First-principles data

When the reaction O-H* + MoO2Cl2 → O-MoO2Cl* + HCl at a full inhibitor layer of aniline (bound by aniline + NH2* → C6H6N* + NH3; 3.8 per nm²), less one molecule per cell, on monoclinic HfO$_2$(001) after amination to coverages of 3.8 nm⁻² bridging NH$_2$ and 3.8 nm⁻² bridging OH (1.06 nm² supercell) is calculated with r2SCAN+rVV10 (remark: not checked against measurements; the slab has a lower form), the reaction energy (from the separated reactants to the separated products) is -0.66 eV.
We ran r2SCAN+rVV10 on MoCl5 adsorbed on a full inhibitor layer of octylphosphonic acid (bound by OctPO3H2 → PC8H18O3* + ½ H2; 5.9 per nm²), less one molecule per cell, on bare Mo(110) (1.54 nm² cell) (remark: the adsorbed precursor is ionized, so this holds only at about one per cell; the reference layer relaxed to a lower form) and found that its shortest distance from the molecule's Cl to an inhibitor's H is 2.57 Å, its height of the precursor's Mo above the undisturbed layer's top heavy atom is 1.5 Å and its net Bader charge of the adsorbed molecule is -0.54 e.
When the reaction Co(CO)2* + H2 → CoH(CO)2* + H* (with that H on an atom that held the fragment) on CpCo(CO)2-exposed amorphous Al$_2$O$_3$ (7.2 OH·nm⁻²) carrying O-Co(CO)$_2$* from reaction with O-H*, with CpH released (10 Pa gas pressure, 1.11 nm² cell) is calculated with transition-state theory on rev-vdW-DF2//r2SCAN+rVV10 (remark: not checked against measurements; one patch of a glass that a learned potential made; the slab has a lower form; with estimated vibrations), the log10 of the rate constant of the reaction from the adsorbed state in s⁻¹ (250 °C) is 2.7.
When the reaction MoO2Br* + H2 → MoHOBr(OH)* on O-MoO$_2$Br*-bearing amorphous Ta$_2$O$_5$ surface with 4.7 OH per nm², made by O-H* + MoO$_2$Br$_2$ → O-MoO$_2$Br* + HBr (1.27 nm² supercell) is calculated with r2SCAN+rVV10 (remark: one patch of a glass that a learned potential made; the precursor's own reaction is doubtful; the reference surface relaxed to a lower form; the slab has a lower form), the length of the new H-O bond in the product is 0.97 Å and the length of the new Mo-H bond in the product is 1.69 Å.
When the reaction Ru(acac)2* + H2 → RuH(acac)* + Hacac on amorphous Si3N4 with 4.3 NH2 and 4.3 NH per nm², carrying the product of N-H* + Ru(acac)3 → N-Ru(acac)2* + Hacac (10 Pa gas pressure, 2.33 nm² cell) is calculated with transition-state theory on rev-vdW-DF2//r2SCAN+rVV10 (remark: not checked against measurements; a higher saddle may lie on the way; an approximate top, which may be no true saddle; its edge-sharing tetrahedra may be unusually reactive; one patch of a glass that a learned potential made; the slab has a lower form), the Arrhenius activation energy of the reaction from the adsorbed state (250 °C) is 1.18 eV, the log10 of the rate constant of the reaction from the adsorbed state in s⁻¹ (250 °C) is -1.3, the log10 of the reverse rate constant in s⁻¹ (250 °C) is 8.9 and the log10 of the reaction probability per collision (250 °C) is -15.0.
We ran transition-state theory on r2SCAN+rVV10 on the reaction O-H* + CoCp(CO)2 → O-Co(CO)2* + CpH (CoCp(CO)2 = dicarbonyl(cyclopentadienyl)cobalt) on O-covered TiN(111) (1 ML O in the sites the next N layer would occupy), 1/3 of the O carrying H (10 Pa gas pressure, 0.93 nm² cell) (remark: not checked against measurements; a structure isn't fully relaxed) and found that its Arrhenius activation energy of desorption of the gaseous product (250 °C) is 0.75 eV, its log10 of the prefactor of desorption of the gaseous product in s⁻¹ (250 °C) is 17.8 and its log10 of the rate constant of desorption of the gaseous product in s⁻¹ (250 °C) is 10.6.
We ran r2SCAN+rVV10 on the reaction O-[C3H9Si]* + Ni(dmap)2 → O-Ni(dmap)* + [C3H9Si]dmap (Ni(dmap)2 = bis(1-dimethylamino-2-propoxo)nickel) at a full inhibitor layer of (dimethylamino)trimethylsilane (bound by SiMe3(NMe2) + H* → SiC3H9* + C2H7N; 0.7 per nm²) on methyl-functionalized amorphous SiO$_2$ (model of SiOCH) with 2.8 Si-CH$_3$/nm² and 1.4 OH/nm² (1.45 nm² supercell) (remark: not checked against measurements; an unconfirmed saddle; one patch of a glass that a learned potential made; the slab may have a lower form) and found that its transition-state energy (relative to the separated reactants) is 1.35 eV and its activation barrier (from the adsorbed state) is 2.24 eV.
When the reaction Ru(acac)2* + H2 → RuH(acac)* + Hacac on AlN(0001), with NH2 on three in four of the top Al atoms and NH3 on the rest, carrying the product of N-H* + Ru(acac)3 → N-Ru(acac)2* + Hacac (1.00 nm² cell) is calculated with rev-vdW-DF2//r2SCAN+rVV10 (remark: not checked against measurements; a lower path may exist; the polar slab has an unscreened field; the precursor's own reaction is doubtful), the activation barrier (from the adsorbed state) is 1.02 eV and the transition-state energy (relative to the separated reactants) is 0.92 eV.